DFT results

formula & space group & system & theory & remark & result \\
\hline
1T-TaS2 & - & - & BEEF-vdW & - & DOS near E_F (about ±0.4 eV) 0.479 states/eV per atom \\
2H-NbS2 & - & Br dopant on a S site, 6.25% Br & HSE06 & doubtful: the cells may differ in a second way, such as a distortion that only some of them made, so their differences needn't come from the stated change & DOS near E_F (about ±0.4 eV) 0.400 states/eV per atom \\
VAu3Se4 & P-43m, #215 & Sb dopant on a Se site, 1 in 16 & vdW-DF3-opt2 & doubtful: it includes the strain energy of another functional's geometry & substitutional energy 0.7 eV \\
RhIrLa2Mg4 & Amm2, #38 & Ca dopant on a Mg site (next to 2 Ir, 5 La, 4 Mg and 1 Rh), 1 in 12 & PBEsol & - & DOS near E_F (about ±0.4 eV) 0.645 states/eV per atom \\
RuSc6Ge2 & P-62m, #189 & (10-10) surface plane, 18.7 Å film & r2SCAN & - & mean nearest-neighbour distance 2.771 Å; film thickness t from the outermost nuclear positions 17.25 Å; smallest interatomic separation 2.670 Å \\
Zn2AuMg3 & P4/mmm, #123 & Al dopant on a Zn site, 1 in 8 & optPBE-vdW & - & substitutional energy 0.2 eV \\
BiTlLiCs & R3m, #160 & (11-20) surface plane, 4.9 Å film & HSE06 & - & ionization potential 3.6 eV \\
W3VCN3 & P3m1, #156 & neutral missing C atom, 32-atom cell & r2SCAN & - & DOS near E_F (about ±0.4 eV) 0.435 states/eV per atom \\
PdLi2Br6 & P-31m, #162 & 2D sheet, 2 layers & LDA & - & ionization potential 7.1 eV \\
double perovskite IrCeSr2O6 & - & neutral antisite Sr on the Ir sublattice, 40-atom cell & PBEsol & - & mean outward relaxation of the nearest neighbours around the defect 0.321 Å; largest host-atom relaxation distance 0.502 Å \\
Magnéli phase Ti8O15 & - & N dopant on an O site (site 14 of 15), 1 in 30 & BLYP & - & DOS near E_F (about ±0.4 eV) 0.480 states/eV per atom; spin polarisation near the Fermi level 17.62 %; cell spin magnetic moment 2.169 μ_B; maximum spin magnetic moment on a single atom 0.300 μ_B \\
TiMo3S6Se2 & Pmm2 & neutral Mo vacancy (next to 6 S), 24-atom cell & HSE06+D3(BJ) & doubtful: the cell, or its vacuum, may be too small for this result & DOS near E_F (about ±0.4 eV) 0.124 states/eV per atom \\
IrRb4O4 & I4/m, #87 & (100) surface plane, 16.3 Å film & HSE06 & not the ground state & maximum spin magnetic moment on a single atom 1.440 μ_B \\
Fe19AlSi12 & Amm2, #38 & - & r²SCAN+rVV10 & - & DOS near E_F (about ±0.4 eV) 0.625 states/eV per atom; spin polarisation near the Fermi level -55.50 %; maximum spin magnetic moment on a single atom 2.315 μ_B \\
W3V13 & Amm2, #38 & Mo dopant on a W site (next to 12 V and 2 W), 1 in 6 & MS1 & doubtful: it includes the strain energy of another functional's geometry & substitutional energy -0.1 eV \\
CsGeSb & Cmc2_1, #36 & - & PET-MAD-S 1.6+D3(BJ) (machine-learned potential) & - & volume per atom 35 Å3/atom \\
ZnRuLa & P-62m, #189 & (10-10) surface plane, 6.0 Å film & HSE06 & - & theoretical band-gap energy 0.0 eV \\
RbCu2I3 & Pnma & (100) surface, 13.9 Å film & r2SCAN & - & theoretical minimum direct band gap 2.705 eV \\
NbZr3C2N2 & R-3m, #166 & neutral antisite Zr on the Nb sublattice, 32-atom cell, from the pure elements & PBEsol & - & energy of formation -0.5 eV \\
TaNbNi2Al4 & Cm & (010) surface, 5.6 Å film & r²SCAN+rVV10 & - & surface energy 2.2 J/m2 \\
WIr2Co & Amm2 & neutral W vacancy (site 2 of 2), 32-atom cell & r2SCAN & - & DOS near E_F (about ±0.4 eV) 0.639 states/eV per atom; spin polarisation near the Fermi level -13.01 %; maximum spin magnetic moment on a single atom 1.635 μ_B \\
WNbTa4 & P4/mmm, #123 & (110) surface plane, 4.6 Å film & HISS+SOC & doubtful: it includes the strain energy of another functional's geometry & surface energy 2.9 J/m2 \\
Ru3V & Pm-3m, #221 & (111) surface plane, 6.5 Å film & HSE06 & - & theoretical band-gap energy 0.0 eV \\
Ga2InAg & P4/mmm, #123 & - & HISS & - & DOS near E_F (about ±0.4 eV) 0.313 states/eV per atom \\
V2MgO5 & Cmcm, #63 & Cd dopant on a vanadium site, 25% Cd & PBEsol+DMFT & - & largest persistent d-electron local moment in the paramagnet 0.993 μ_B; maximum short-time (τ = 0) d-shell moment 1.641 μ_B \\
RuSc5 & P-1, #2 & - & HISS & - & theoretical band-gap energy 0.0 eV \\
Rh6IrFe2 & C2/m, #12 & - & MACE-MPA-0 (machine-learned potential) & - & ΔH_f 0.0 eV/atom \\
AlAuNiZr & - & (10-10)-oriented film, about 11 Å thick, with Pd for the outermost Au & OFR2 & - & theoretical band-gap energy 0.0 eV \\
GaZn2Y & P6_3/mmc, #194 & (10-10) surface plane, 11.1 Å film & r2SCAN & - & DOS near E_F (about ±0.2 eV) 0.318 states/eV per atom \\
TiHf2Ge2 & P4/mbm, #127 & - & SevenNet-l3i5 (machine-learned potential) & - & second-order elastic constant C44 57.91 GPa; Poisson's ratio ν_H in the Hill approximation 0.327; speed of sound (longitudinal, polycrystalline) 4.483 km s⁻¹; polycrystalline transverse sound velocity 2.275 km s⁻¹; elastic Debye temperature θ_D 288.5 K \\
GaZnTiHf & I-4m2, #119 & neutral antisite Ti on the Ga sublattice, 32-atom cell & r2SCAN & - & DOS near E_F (about ±0.4 eV) 0.802 states/eV per atom \\
ordered Sc5Hf0.5Zr0.5Ag4 & I4/mmm, #139 & - & r2SCAN & - & ΔH_f -0.2 eV/atom \\